Calculated properties

formula  symmetry  theory  remark  energy of mixing from SrAg2Te2 and SrAg2S2 in the I4/mmm structure [meV/atom]
SrAg2TeS  Cmcm, no. 63  DFT (LDA)  doubtful: it includes the strain energy of another functional's geometry  4.769